Computed values

r2SCAN+rVV10 predicts that CsK2CdCl5 in Immm has a mean Bader basin volume V_Bader of Cs of 39.2 Å^3, a mean Bader basin volume V_Bader of K of 21.4 Å^3, a mean Bader basin volume V_Bader of Cd of 15.2 Å^3 and a mean Bader basin volume V_Bader of Cl of 33.8 Å^3. r2SCAN predicts that orthorhombic Au1 Ga1 La1 in #44 has a mean Bader basin volume V_Bader of La of 22.2 Å^3, a mean Bader basin volume V_Bader of Au of 27.5 Å^3 and a mean Bader basin volume V_Bader of Ga of 19.9 Å^3. r2SCAN+rVV10 gives monoclinic Hg2 Rb2 Se1 Te2 in #12 a mean Bader basin volume V_Bader of Rb of 30.6 Å^3, a mean Bader basin volume V_Bader of Hg of 28.9 Å^3, a mean Bader basin volume V_Bader of Te of 48.3 Å^3 and a mean Bader basin volume V_Bader of Se of 37.2 Å^3. r2SCAN predicts that triclinic Ca3 N5 Y3 in #2 has a mean Bader basin volume V_Bader of Ca of 13.7 Å^3, a mean Bader basin volume V_Bader of Y of 15.6 Å^3 and a mean Bader basin volume V_Bader of N of 19.6 Å^3. r2SCAN predicts that hexagonal Ag1 Au1 Ge2 La2 in #187 has a mean Bader basin volume V_Bader of La of 22.6 Å^3, a mean Bader basin volume V_Bader of Ag of 23.0 Å^3, a mean Bader basin volume V_Bader of Au of 26.3 Å^3 and a mean Bader basin volume V_Bader of Ge of 25.0 Å^3. r2SCAN gives monoclinic Mo2 Ni1 P3 in #12 a mean Bader basin volume V_Bader of Mo of 13.3 Å^3, a mean Bader basin volume V_Bader of Ni of 10.2 Å^3 and a mean Bader basin volume V_Bader of P of 15.8 Å^3. r2SCAN predicts that tetragonal Cu4 Rh1 Zr5 in #123 has a mean Bader basin volume V_Bader of Zr of 15.3 Å^3, a mean Bader basin volume V_Bader of Rh of 22.1 Å^3 and a mean Bader basin volume V_Bader of Cu of 18.9 Å^3. r2SCAN gives tetragonal Nb2 Si1 in #140 a mean Bader basin volume V_Bader of Nb of 16.1 Å^3 and a mean Bader basin volume V_Bader of Si of 16.6 Å^3. r2SCAN predicts that rhombohedral Bi1 S2 Zr1 in #166 has a mean Bader basin volume V_Bader of Bi of 33.2 Å^3, a mean Bader basin volume V_Bader of Zr of 12.8 Å^3 and a mean Bader basin volume V_Bader of S of 25.9 Å^3. r2SCAN predicts that ScNbRu2 in Fm-3m has a mean Bader basin volume V_Bader of Sc of 9.4 Å^3, a mean Bader basin volume V_Bader of Nb of 13.9 Å^3 and a mean Bader basin volume V_Bader of Ru of 20.2 Å^3. r2SCAN+rVV10 gives Na3Ba2PaSe6 in C2/m a mean Bader basin volume V_Bader of Na of 10.4 Å^3, a mean Bader basin volume V_Bader of Ba of 27.5 Å^3, a mean Bader basin volume V_Bader of Pa of 20.2 Å^3 and a mean Bader basin volume V_Bader of Se of 41.4 Å^3. r2SCAN gives orthorhombic Cu3 O7 Sr2 Y1 in #47 a mean Bader basin volume V_Bader of Sr of 16.4 Å^3, a mean Bader basin volume V_Bader of Y of 11.7 Å^3, a mean Bader basin volume V_Bader of Cu of 10.1 Å^3 and a mean Bader basin volume V_Bader of O of 12.4 Å^3.